Calculated properties

PBEsol+DMFT gives PdScP(10-10) surface in P-62m (5.7 Å film) a largest lasting moment of a d shell in the paramagnet of 0.019 μB, a largest instantaneous moment of a d shell of 0.780 μB and a mass enhancement of the quasiparticles of 1.006.
PBEsol+DMFT predicts that Al incorporated on the Ga sublattice in GaMo3Se3 in P63/m (1 in 4) has a largest lasting moment of a d shell in the paramagnet of 0.059 μB and a largest instantaneous moment of a d shell of 1.714 μB.
PBEsol+DMFT predicts that MnYC2 in P63/mmc has a largest lasting moment of a d shell in the paramagnet of 2.441 μB and a largest instantaneous moment of a d shell of 2.913 μB.
PBEsol+DMFT gives a (101) film of Al5Cu2 (about 8 Å thick, with Ni for the outermost Cu) a largest lasting moment of a d shell in the paramagnet of 0.084 μB, a largest instantaneous moment of a d shell of 0.940 μB and a mass enhancement of the quasiparticles of 1.094.
PBEsol+DMFT gives Ti incorporated on the In sublattice in phi-In2Ag in I4/mcm (1 in 16) a largest lasting moment of a d shell in the paramagnet of 0.776 μB and a largest instantaneous moment of a d shell of 1.851 μB.
PBEsol+DMFT gives HgMnRb2Cl6(100) surface in Fm-3m (10.8 Å film) (remark: not the ground state) a largest lasting moment of a d shell in the paramagnet of 4.830 μB and a largest instantaneous moment of a d shell of 4.847 μB.
PBEsol+DMFT predicts that Al4CuCo2Ru(100) surface in I4/mmm (3.9 Å film) has a largest lasting moment of a d shell in the paramagnet of 1.045 μB, a largest instantaneous moment of a d shell of 1.588 μB and a mass enhancement of the quasiparticles of 3.356.
PBEsol+DMFT predicts that VW3S7Se in P3m1 has a largest lasting moment of a d shell in the paramagnet of 0.487 μB and a largest instantaneous moment of a d shell of 1.821 μB.